First-principles data

r2SCAN+rVV10 run on 2D NbOCl2 (monolayer, NbOI2 prototype), at +4% strain along the halogen-bridged axis with the other axis held, in a form with the cell's two metals shifted opposite ways, on the polar form's lattice (remark: not checked against measurements) finished: energy relative to the polar phase = 5.75 meV per 8-atom cell
DFT (LDA) run on 2D TaOF2 (monolayer, NbOI2 prototype), with no polar displacement, on its own relaxed lattice (remark: not checked against measurements; rough, as the gap is nearly or fully closed; it has no polar well) finished: energy relative to the polar phase = 0.0 meV per 8-atom cell